DFT results

r2SCAN predicts that a Ga atom (bonded to 4 O; 3.51 Å from the defect) at an O vacancy holding two H (charge +2; as one H on metal and a hydroxyl; the missing O was bonded to 2 Ga and 1 Zn; nearest metals Ga at 1.9 Å, Ga at 1.9 Å, Ga at 3.5 Å, Zn at 3.8 Å and Ga at 3.8 Å) in amorphous Ga-Zn oxide (Ga:Zn = 1:1) (remark: such values missed their lab check; a learned potential made the glass; includes a lasting rearrangement of the glass) has a quadrupole coupling C_Q of ⁷¹Ga of -17.7 MHz and a field-gradient asymmetry η of 0.28.
r2SCAN+rVV10 gives one CO2 molecule on a suspended pristine bilayer of hexagonal SiO2 (at the penetration transition state) a widening of the opening (mean in-plane move of the nearest O atoms away from the guest) of 0.05 Å and a widening of the opening (mean in-plane move of the nearest Si atoms away from the guest) of 0.02 Å.
TASK on r2SCAN geometries predicts that cubic SrTiO3 (Pm-3m) doped with Sb on 6.25% of the Ti sites (1.0×10²¹ cm⁻³) (regularly spaced neutral dopants, constrained to the pristine r2SCAN cell, no SO coupling) (remark: the same calculation in HSE06 missed its lab check; forms that distort the whole host were lower) has a Fermi level above the valence band edge of 3.051 eV, an optical effective mass of the electrons of 0.796 m_e and a unscreened plasma energy of 1.35 eV.
PBEsol predicts that Pca2₁ HfO2 with 6.25% Eu on cation sites, compensated by vacancies on 1.56% of O sites (zero stress, single Hf30Eu2O63 SQS cell, homogeneous polarization switching with polar and spacer layers interchanged) (remark: not checked against measurements) has an energy of the reversed state relative to the start, with the dopants left in place of 19.2 meV per formula unit and a spontaneous polarization (half the charge switched along c) of 48.8 μC/cm².
rev-vdW-DF2 gives the band of the skeletal bend at Al bonded to four O (the lower in wavenumber of 2 such; 4 modes per cell) at the reacting site after the step O-AlMe(OiPr)* + H2O → O-Al(OH)(OiPr)* + CH4 (earlier: AlMe2(OiPr) monomer binds at O-H and loses Me as CH4) on amorphous InGaZnO4 with 6.9 OH per nm² (1.2 nm² cell) (remark: such values missed their lab check in r2SCAN+rVV10; one small patch, and a learned potential made the glass; the product may have lower forms) a harmonic wavenumber (intensity-weighted mean) of 428 cm-1.
HSE06 gives Al on La's site next to N on O's site in hexagonal La2O3 (P-3m1) (charge +2, spin 1/2, on the O site with 4 La at a mean 2.39 Å, about C1 symmetry, nucleus: La with 7 O at 2.33 to 2.82 Å and 1 N at 2.88 Å, 2.88 Å from the atom with the most spin) (remark: the isotropic part lacks core polarization) an isotropic ¹³⁹La hyperfine coupling a of -17.1 MHz and an axial ¹³⁹La hyperfine coupling b (A∥ = a + 2b) of 4.26 MHz.
RPBE on r2SCAN geometries gives vacancy-mediated migration of niobium in Ti5Si3 (P63/mcm) (Ti-site species + V_Ti pair, chemical-potential range cut off by elemental precipitation or spontaneous vacancies, stability against other compounds not imposed) (remark: the same calculation in r2SCAN missed its lab check; diffusion in real samples may be far faster) an activation energy of diffusion with equilibrium vacancies (Ti-rich) of 5.49 eV and an activation energy of diffusion with equilibrium vacancies (Si-rich) of 4.29 eV.
r2SCAN+rVV10//rev-vdW-DF2 predicts that the reaction SiH4* → SiH3* + H* on Si-terminated NbSi2(10-12) precovered with 3.9 N(CH3)2 per nm² (1.53 nm² cell) (remark: not checked against measurements; the layer rearranges into a higher form than its reference, and a lower one may exist; it may split as it lands) has a reaction energy (each species adsorbed separately) of -0.65 eV.